First-principles data

formula & case & method & remark & forward activation barrier from the adsorbed reactant [eV] \\
\hline
(CH$_{3}$)$_{3}$CNH$_{2}$* → CH$_{3}$C(CH$_{2}$)(CH$_{3}$)NH$_{2}$* + H* on Ru(0001) precovered with 7.9 NH/nm² & 1.02 nm² cell & optB88-vdW//rev-vdW-DF2 & the same calculation in rev-vdW-DF2 missed its lab check on clean surfaces' barriers; the layer rearranges into a higher form than its reference, and a lower one may exist & 0.94 \\